{"formula": "VNb4Se8", "sg": "P63/mmc, #194", "case": "substitutional iodine impurity at the selenium site (3-fold site), sublattice concentration 1/16", "xc": "PET-OMat-S (machine-learned potential)", "substitution energy [eV]": 0.71}
{"formula": "SnGe7Se8", "sg": "Cm, #8", "case": "substitutional chlorine impurity at the selenium site (site 6 of 6), sublattice concentration 1/16", "xc": "optB88-vdW", "remark": "doubtful: it includes the strain energy of another functional's geometry", "substitution energy [eV]": 0.00}
{"formula": "Bi3SbTe6", "sg": "Cm, #8", "case": "substitutional lead impurity at the bismuth site (site 1 of 3), sublattice concentration 1/9", "xc": "PET-OMat-S+D3(BJ) (machine-learned potential)", "substitution energy [eV]": -0.12}
{"formula": "In2TeP", "sg": "R-3m, #166", "case": "substitutional chlorine impurity at the phosphorus site, sublattice concentration 1/7", "xc": "LAK", "remark": "doubtful: it includes the strain energy of another functional's geometry", "substitution energy [eV]": -1.54}